Calculated properties

We ran RPBE on r2SCAN geometries on substitutional potassium on an tungsten site in a-WSi$_{2}$ (site average) (remark: not checked against measurements; a learned potential made the glass; some hops differ from the host atom's; only 1 site gave a value; sites were chosen for an easy hop of the host's atom) and found that its vacancy-mechanism activation energy referenced to W self-diffusion, ΔE$_{m}$ − E$_{b}$ with E$_{b}$ positive for attraction is -3.62 eV.

We ran RPBE on r2SCAN geometries on substitutional lithium on an tungsten site in a-Ni$_{55}$W$_{45}$ (site average) (remark: the same calculation in r2SCAN missed its lab check; a learned potential made the glass; only 1 site gave a value; sites were chosen for an easy hop of the host's atom) and found that its vacancy-mechanism activation energy referenced to W self-diffusion, ΔE$_{m}$ − E$_{b}$ with E$_{b}$ positive for attraction is -0.82 eV.